First-principles data

When the reaction N-H* + SiMe3Cl → N-SiMe3* + HCl (SiMe3Cl = chlorotrimethylsilane) on amorphous Si3N4 with 4.3 NH2 and 4.3 NH per nm² (1.16 nm² cell, gas at 10 Pa) is calculated with transition-state theory on ωB97M-V//r2SCAN+rVV10 (remark: r2SCAN+rVV10 missed its lab check on sticking probabilities; its edge-sharing tetrahedra may be unusually reactive; one patch of a glass that a learned potential made; the adsorbed by-product has given its proton to another atom; the slab has a lower form), the base-10 logarithm of the reverse rate coefficient in s⁻¹ at 250 °C is 1.0.
We ran transition-state theory on optB88-vdW//r2SCAN+rVV10 on the reaction [C4H9S]* + WCl5 → Cl* + [C4H9S]WCl4 at a full inhibitor layer of butanethiol (bound by BuSH → C4H9S* + ½ H2; 5.6 per nm²) on bare TiN(100) surface (surface cell area 1.78 nm², p = 10 Pa) (remark: not checked against measurements; from a constrained structure, not a true saddle; in the adsorbed product the ligand only bridges to the surface; other bonds change too; the reference layer relaxed to a lower form; the top may be a constrained point on the way into the layer; with estimated vibrations) and found that its base-10 logarithm of the reverse rate coefficient in s⁻¹ at 400 °C is 1.2.
We ran transition-state theory on optB88-vdW//r2SCAN+rVV10 on the reaction MoCl5 → MoCl4* + Cl* at a full inhibitor layer of bis(dimethylamino)dimethylsilane (bound by SiMe2(NMe2)2 → SiC6H17N2* + ½ H2; 1.9 per nm²) on clean Ru(0001) surface (surface cell area 1.57 nm², p = 10 Pa) (remark: not checked against measurements; an unconfirmed saddle; the inhibitors move aside, over an unknown barrier; with estimated vibrations) and found that its base-10 logarithm of the reverse rate coefficient in s⁻¹ at 400 °C is 11.8 and its log10 of the reactive uptake coefficient at 400 °C is 0.0.
We ran transition-state theory on HSE06-D3(BJ)//r2SCAN+rVV10 on the reaction [C4H9O3P]H* + HfCl4 → [C4H9O3P]HfCl3* + HCl at a full inhibitor layer of butylphosphonic acid (bound by BuPO3H2 + OH* → PC4H10O3* + H2O; 3.4 per nm²) on a-SiO₂ (4.1 OH/nm²) (surface cell area 1.45 nm², p = 10 Pa) (remark: not checked against measurements; a chelated product may be lower; an unconfirmed saddle; one patch of a glass that a learned potential made; the slab has a lower form; with estimated vibrations) and found that its base-10 logarithm of the reverse rate coefficient in s⁻¹ at 250 °C is 11.7.
When the reaction MoOCl4 → MoOCl4* (between the inhibitors) at a full inhibitor layer of butanal (bound by butanal → C4H7O* + ½ H2; 5.9 per nm²), less one molecule per cell, on clean Mo(110) surface (surface cell area 1.54 nm², p = 10 Pa) is calculated with transition-state theory on rev-vdW-DF2//r2SCAN+rVV10 (remark: not checked against measurements; from a constrained structure, not a true saddle; other bonds change too; the top may be a constrained point on the way into the layer; with estimated vibrations), the base-10 logarithm of the reverse rate coefficient in s⁻¹ at 400 °C is 6.9.
We ran transition-state theory on HSE06-D3(BJ)//r2SCAN+rVV10 on the reaction O-H* + WOCl4 → O-WOCl3* + HCl on amorphous Al2O3 with 7.2 OH per nm² (1.11 nm² cell, gas at 10 Pa) (remark: r2SCAN+rVV10 missed its lab check on sticking probabilities; a higher saddle may lie on the way; one patch of a glass that a learned potential made; other bonds change too; the slab has a lower form) and found that its base-10 logarithm of the reverse rate coefficient in s⁻¹ at 250 °C is 7.7 and its log10 of the reactive uptake coefficient at 250 °C is 0.0.
When the reaction MoCl5 → MoCl4* + Cl* at a full inhibitor layer of butylphosphonic acid (bound by BuPO3H2 → PC4H10O3* + ½ H2; 5.4 per nm²), less one molecule per cell, on clean Cu(111) surface (surface cell area 1.48 nm², p = 10 Pa) is calculated with transition-state theory on rev-vdW-DF2//r2SCAN+rVV10 (remark: not checked against measurements; each molecule is taken to wait as the bound ion; from a constrained structure, not a true saddle; the inhibitors move aside, over an unknown barrier; the reference layer relaxed to a lower form; the top may be a constrained point on the way into the layer; with estimated vibrations), the base-10 logarithm of the reverse rate coefficient in s⁻¹ at 400 °C is 4.8.
When the reaction O-H* + Hf(NMe2)4 → O-Hf(NMe2)3* + HNMe2 (Hf(NMe2)4 = tetrakis(dimethylamido)hafnium) at a full inhibitor layer of acetic acid (bound by AcOH + OH* → C2H3O2* + H2O; 3.9 per nm²), less one molecule per cell, on a-Ta₂O₅ (4.7 OH/nm²) (surface cell area 1.27 nm², p = 10 Pa) is calculated with transition-state theory on rev-vdW-DF2//r2SCAN+rVV10 (remark: not checked against measurements; from a constrained structure, not a true saddle; one patch of a glass that a learned potential made; the slab has a lower form; with estimated vibrations), the base-10 logarithm of the reverse rate coefficient in s⁻¹ at 250 °C is 7.0 and the log10 of the reactive uptake coefficient at 250 °C is -0.6.
We ran transition-state theory on r2SCAN+rVV10 on the reaction Ru(dmpd)2 → C14H21Ru* + H* (by C-H scission; Ru(dmpd)2 = bis(2,4-dimethylpentadienyl)ruthenium) on bare TiSi₂ (C54) (001) (surface cell area 1.57 nm², p = 10 Pa) (remark: this method missed its lab check on sticking probabilities; a higher saddle may lie on the way; other bonds change too; the slab has a lower form) and found that its base-10 logarithm of the reverse rate coefficient in s⁻¹ at 250 °C is 7.8 and its log10 of the reactive uptake coefficient at 250 °C is 0.0.
When the reaction Zr(NMe2)4 → C8H23N4Zr* + H* (by C-H scission; Zr(NMe2)4 = tetrakis(dimethylamido)zirconium) at a full inhibitor layer of acetic acid (bound by AcOH → C2H3O2* + ½ H2; 7.4 per nm²), less one molecule per cell, on clean W(110) surface (surface cell area 1.48 nm², p = 10 Pa) is calculated with transition-state theory on r2SCAN+rVV10 (remark: not checked against measurements; a product has no bond to the surface, and might desorb; an unconfirmed saddle; with estimated vibrations), the base-10 logarithm of the reverse rate coefficient in s⁻¹ at 250 °C is 3.7.
When the reaction [C6H13S]* + Hf(NMe2)4 → NMe2* + [C6H13S]Hf(NMe2)3 (Hf(NMe2)4 = tetrakis(dimethylamido)hafnium) at a full inhibitor layer of hexanethiol (bound by HexSH + OH* → C6H13S* + H2O; 4.2 per nm²), less one molecule per cell, on a-HfO₂ (6.7 OH/nm²) (surface cell area 1.19 nm², p = 10 Pa) is calculated with transition-state theory on ωB97M-V//r2SCAN+rVV10 (remark: not checked against measurements; from a constrained structure, not a true saddle; in the adsorbed product the ligand only bridges to the surface; one patch of a glass that a learned potential made; the constraint may raise the top; with estimated vibrations), the base-10 logarithm of the reverse rate coefficient in s⁻¹ at 250 °C is 9.2.
We ran transition-state theory on rev-vdW-DF2//r2SCAN+rVV10 on the reaction RuO4 → RuO3* + O* on bare NiSi(010) slab cut from the Pnma cell with b as its shortest edge (surface cell area 1.13 nm², p = 10 Pa) (remark: this method missed its lab check on sticking probabilities; a higher saddle may lie on the way; a structure isn't fully relaxed; other bonds change too; the slab has a lower form) and found that its base-10 logarithm of the reverse rate coefficient in s⁻¹ at 250 °C is -0.4 and its log10 of the reactive uptake coefficient at 250 °C is 0.0.
We ran transition-state theory on rev-vdW-DF2//r2SCAN+rVV10 on the reaction MoCp2H2 → C10H11Mo* + H* (by C-H scission; MoCp2H2 = bis(cyclopentadienyl)dihydridomolybdenum) on clean Pt(111) surface (surface cell area 1.07 nm², p = 10 Pa) (remark: this method missed its lab check on sticking probabilities; its electronic state is in doubt; with estimated vibrations) and found that its base-10 logarithm of the reverse rate coefficient in s⁻¹ at 250 °C is 2.8 and its log10 of the reactive uptake coefficient at 250 °C is 0.0.
When the reaction N-H* + HfI4 → N-HfI3* + HI on AlN(0001) with 3/4 ML NH₂ and 1/4 ML NH₃ on the top-layer Al atoms (surface cell area 1.00 nm², p = 10 Pa) is calculated with transition-state theory on HSE06-D3(BJ)//r2SCAN+rVV10 (remark: r2SCAN+rVV10 missed its lab check on sticking probabilities; the adsorbed by-product has given its proton to another atom; the polar slab has an unscreened field), the base-10 logarithm of the reverse rate coefficient in s⁻¹ at 250 °C is 9.9.
When the reaction O-H* + HfCl4 → O-HfCl3* + HCl on hydroxylated monoclinic ZrO2(-111), with 4.5 bridging OH per nm² (1.33 nm² cell, gas at 10 Pa) is calculated with transition-state theory on optB88-vdW//r2SCAN+rVV10 (remark: r2SCAN+rVV10 missed its lab check on sticking probabilities; a higher saddle may lie on the way; an unconfirmed saddle; the saddle covers only part of the step; the saddle may be that of another motion; with estimated vibrations), the base-10 logarithm of the reverse rate coefficient in s⁻¹ at 250 °C is 10.6 and the log10 of the reactive uptake coefficient at 250 °C is 0.0.
When the reaction MoCl5 → MoCl4* + Cl* at a full inhibitor layer of 3-hexyne (bound by hexyne + H* → C6H11*; 2.7 per nm²) on amorphous MoO₃ with 4.1 × 10¹⁴ OH/cm² (model of Mo native oxide) (surface cell area 1.46 nm², p = 10 Pa) is calculated with transition-state theory on rev-vdW-DF2//r2SCAN+rVV10 (remark: not checked against measurements; a product has no bond to the surface, and might desorb; a surface atom is drawn up, over an unknown barrier; an unconfirmed saddle; may be too low, as electrons probably enter the slab's coarsely sampled conduction band; one patch of a glass that a learned potential made; with estimated vibrations), the base-10 logarithm of the reverse rate coefficient in s⁻¹ at 400 °C is 6.2.